Simulation summary

cubic GaP, O incorporated on the P sublattice, q = 0, C3v by HSE06 at r²SCAN's lattice → average O–Ga bond length (3 bonds of the defect O, 64-site supercell, single k-point) 2.007 angstrom